crystal & case & method & remark & result \\
\hline
free-standing (001) slab of polar orthorhombic (Pca21) HfO$_{2}$ with 6 cation layers & polar axis c, with 4 H2O taken up on each face and 1 × (H⁺ taken off on the positive face and H⁺ added on the negative face) per 26 Å² cell & HSE06 on r²SCAN+rVV10 geometries & not checked against measurements; some molecules are loosely bound and turn easily; sensitive to the arrangement of H; the k-mesh can miss a band edge & ionisation energy (polarization's positive face) 7.39 eV; ionisation energy (polarization's negative face) 7.32 eV; electron affinity (polarization's positive face) 1.39 eV; electron affinity (polarization's negative face) 1.32 eV; calculated band gap (counting any surface states) 6.00 eV \\
freestanding (100)-oriented monoclinic Hf$_{0.5}$Zr$_{0.5}$O$_{2}$ (P21/c) thin film with a thickness of 6 cation layers & Hf and Zr in alternate planes, 1×2 cell, bare & one-shot HSE06 on r²SCAN+rVV10 orbitals and geometries & this method missed its lab check; the k-mesh can miss a band edge & ionisation energy (from the bulk band edge, mean of both faces) 8.57 eV \\
free-standing (111) slab of nonpolar orthorhombic (Pbcn) ZrO$_{2}$ with 2 cation layers & indexed on a 5.0 × 5.6 × 5.2 Å cell, bare & HSE06 on r²SCAN+rVV10 geometries & not checked against measurements; the Pbcn crystal isn't quite a minimum; it may have no barrier to the lower form; only metastable; the k-mesh can miss a band edge & ionisation energy (mean of both faces) 7.81 eV; electron affinity (mean of both faces) 2.31 eV; calculated band gap (counting any surface states) 5.49 eV \\